Calculated properties

DFT-r2SCAN run on HfC (hafnium carbide) [Fm-3m, #225], pure shear stress on the (001) plane in the [110] direction finished: d(Hf–C) of the most stretched bond at shear strain γ = 17.5% = 2.378 Å, d(Hf–C) of the most stretched bond at shear strain γ = 21% = 2.407 Å, d(Hf–C) of the most stretched bond at shear strain γ = 24.5% = 2.445 Å, d(Hf–C) of the most stretched bond at shear strain γ = 28% = 2.490 Å, d(Hf–C) of the most stretched bond at shear strain γ = 31.5% = 2.539 Å